First-principles data

1. TiRuSi in Pnma, +2% uniaxial strain along [010], other dimensions held: r2SCAN+D3(BJ) (remark: doubtful: the average over energy may be far from the value at the Fermi level itself, and can even change the other way) electronic DOS in a window of about ±0.4 eV centered on the Fermi energy 0.426 states/eV per atom
2. Cr7S8 in C2/m, on the lattice of Cr7Se8: v2-sregTM electronic DOS in a window of about ±0.4 eV centered on the Fermi energy 0.518 states/eV per atom, spin polarisation in the vicinity of the Fermi level 45.43 %, maximum site-projected spin moment 3.510 μ_B